At the r²SCAN+D3(BJ)-ATM level, the (11-20) facet of Na2Li2SrP2 [R-3m] (4.4 Å thick film) shows an E_vac − E_VBM of 2.91 eV.